C<sub>22</sub>H<sub>46</sub>N<sub>6</sub>S<sub>2</sub> [P-1, No. 2] by r2SCAN+rVV10 → energy above hull 94 meV/atom, cohesive energy 4.26 eV/atom, density 1.25 g/cm³
NiRuGe<sub>4</sub> [I4/mcm, No. 140] by r²SCAN → wavelength (dip in reflectance) 530 nm, reflectance (dip in reflectance) 44 %
NaFeTiS3 [P21/m] by HSE06 → computed band gap 0.94 eV
CaInCr2O8 [I-4m2] by r2SCAN+U → Curie Weiss temperature -43 K
TiVMoMn [P4mm] by r²SCAN → unscreened plasma energy of free electrons 3.61 eV, least unscreened plasma energy over polarisations 1.36 eV, lowest plasmon 13.09 eV, plasmonic quality −ε1/ε2 at 633 nm 0.06, sunlight absorbed by an opaque piece 38 %, daylight through a 10 nm film 17 %
Sc5Rh [C2/m] by r²SCAN → nearest neighbours (Sc–Rh) 2.67 Å, nearest neighbours (Sc–Sc) 3.10 Å
La<sub>6</sub>CoIr<sub>2</sub>Pt [R3, No. 146] by r²SCAN → elastic constant (C15) -2.8 GPa
VNi<sub>2</sub>Pt [I4/mmm, No. 139] by r²SCAN → mean Bader basin volume (V) 9.1 Å³, mean Bader basin volume (Ni) 11.2 Å³, mean Bader basin volume (Pt) 17.6 Å³
Sr<sub>2</sub>PdPtN<sub>2</sub> [Pmmm, No. 47] by r²SCAN → electrons per atom (filled shells, Pd 4d) 9.0, band centre from the Fermi level (filled shells, Pd 4d) -3.33 eV, electrons per atom (filled shells, Pt 5d) 8.6, band centre from the Fermi level (filled shells, Pt 5d) -3.84 eV, electrons per atom (filled shells, N 2p) 4.4, band centre from the Fermi level (filled shells, N 2p) -4.05 eV
Na<sub>4</sub>Dy<sub>3</sub>ScTe<sub>8</sub> [R-3m, No. 166] by r2SCAN+rVV10 → electron mass (in the ab plane) 0.54 m_e, electron mass (along c) 0.89 m_e
K<sub>2</sub>Zn<sub>3</sub>ScF<sub>12</sub> [R-3m, No. 166] by r²SCAN → interband ε2 (3 eV) 0.14, interband ε2 (5 eV) 0.06
BaSrPdO<sub>4</sub> [I4mm, No. 107] by r²SCAN → interband ε2 (3 eV) 5.2, interband ε2 (5 eV) 2.0